crystal, space group, system, theory, remark, result, expt.
rutile MgF2, P42/mnm, -, PET-MAD-S 1.6 (machine-learned potential), -, ΔHf -3.86 eV per atom, "formation enthalpy = -3.809 eV/atom (single crystal, 298 K)"
PbSn, #51, -, SevenNet-l3i5 (machine-learned potential), -, ΔHf 0.10 eV per atom, -
ordered AlAs0.5P0.5, #115, "Cd_Al center, 1/16 substitution", PBE+D3(BJ), doubtful: it includes the strain energy of another functional's geometry, substitution energy E_sub 1.85 eV, -
YRh2, Fd-3m, -, DFT-PBE, -, D(E) averaged from about 0.4 eV below to about 0.4 eV above EF 0.688 states/eV per atom, -